Computed values

Pb<sub>6</sub>S<sub>2</sub>Se<sub>3</sub>Te in No. 2, Va<sub>S</sub><sup>0</sup>, simulation box of 36 atoms / HSE12 / calculated widest DOS gap near the Fermi level E<sub>F</sub>: 0.644 eV / calculated E<sub>LUMO</sub> − E<sub>HOMO</sub>: 0.644 eV
cinnabar-type HgSe in No. 154 / HSE06 / calculated widest DOS gap near the Fermi level E<sub>F</sub>: 1.478 eV / calculated E<sub>LUMO</sub> − E<sub>HOMO</sub>: 1.478 eV; vs measured: HgSe (F-43m): band gap = 0.0 eV (zero-gap material)